According to HSE06, Pb incorporated on the Sb sublattice (3-fold site) in a sheet of Sc$_2$Sb$_2$Se$_3$Te$_3$ (25% Pb-doped) (remark: doubtful) has a vacuum work function of 5.38 eV.

At the r2SCAN level, the WMoGe$_4$ (110) surface (No. 123) (11.7 Å thick) shows a vacuum work function of 4.29 eV.

At the HSE06 level, the layered perovskite distrontium ruthenate (100) surface (5.7 Å thick) shows a vacuum work function of 3.60 eV.

According to r2SCAN+SOC, the Hf$_2$CN (100) surface (No. 129) (9.7 Å thick) has a vacuum work function of 3.20 eV.